First-principles data

Formula & Space group & Functional & Result \\
\hline
MnBO3 & C2/c & r2SCAN+U & rms displacement along one axis at 298 K (Mn) 0.062 Å; rms displacement along one axis at 298 K (B) 0.069 Å; rms displacement along one axis at 298 K (O) 0.074 Å \\
YLaS₃ & Pnma, orthorhombic & r²SCAN & rms displacement along one axis at 298 K (La) 0.081 Å; rms displacement along one axis at 298 K (Y) 0.086 Å; rms displacement along one axis at 298 K (S) 0.088 Å \\
IrScO₄ & P2₁/c, monoclinic & r²SCAN & rms displacement along one axis at 298 K (Sc) 0.071 Å; rms displacement along one axis at 298 K (Ir) 0.051 Å; rms displacement along one axis at 298 K (O) 0.076 Å \\
Nb₂O₃ & R3̄, rhombohedral & r²SCAN & rms displacement along one axis at 298 K (Nb) 0.054 Å; rms displacement along one axis at 298 K (O) 0.073 Å \\
Sb₄Se₃S₃ & Pmc2₁, orthorhombic & r2SCAN+rVV10 & rms displacement along one axis at 298 K (Sb) 0.131 Å; rms displacement along one axis at 298 K (Se) 0.114 Å; rms displacement along one axis at 298 K (S) 0.118 Å \\
K₂O₂ & Cmce, orthorhombic & r²SCAN & rms displacement along one axis at 298 K (K) 0.125 Å; rms displacement along one axis at 298 K (O) 0.121 Å \\
SnSr₂Se₃F₂ & Pnma, orthorhombic & r²SCAN & rms displacement along one axis at 298 K (Sr) 0.102 Å; rms displacement along one axis at 298 K (Sn) 0.101 Å; rms displacement along one axis at 298 K (Se) 0.116 Å; rms displacement along one axis at 298 K (F) 0.111 Å \\
VSrSi₂O₆ & C2/c, monoclinic & r2SCAN+U & rms displacement along one axis at 298 K (Sr) 0.083 Å; rms displacement along one axis at 298 K (V) 0.065 Å; rms displacement along one axis at 298 K (Si) 0.062 Å; rms displacement along one axis at 298 K (O) 0.080 Å \\
CaTiB₂O₆ & R3̄, rhombohedral & r²SCAN & rms displacement along one axis at 298 K (Ca) 0.086 Å; rms displacement along one axis at 298 K (Ti) 0.067 Å; rms displacement along one axis at 298 K (B) 0.073 Å; rms displacement along one axis at 298 K (O) 0.083 Å \\
Y₆Sr₂BaO₁₂ & P6̄, hexagonal & r²SCAN & rms displacement along one axis at 298 K (Ba) 0.108 Å; rms displacement along one axis at 298 K (Sr) 0.079 Å; rms displacement along one axis at 298 K (Y) 0.067 Å; rms displacement along one axis at 298 K (O) 0.087 Å \\
Sr₂Li₃C₆O₆N₆F & P6₃/m, hexagonal & r²SCAN & rms displacement along one axis at 298 K (Li) 0.122 Å; rms displacement along one axis at 298 K (Sr) 0.096 Å; rms displacement along one axis at 298 K (C) 0.084 Å; rms displacement along one axis at 298 K (O) 0.104 Å; rms displacement along one axis at 298 K (N) 0.094 Å; rms displacement along one axis at 298 K (F) 0.098 Å \\
TiHf₂S₆ & C2/m, monoclinic & r2SCAN+rVV10 & rms displacement along one axis at 298 K (Hf) 0.094 Å; rms displacement along one axis at 298 K (Ti) 0.132 Å; rms displacement along one axis at 298 K (S) 0.088 Å \\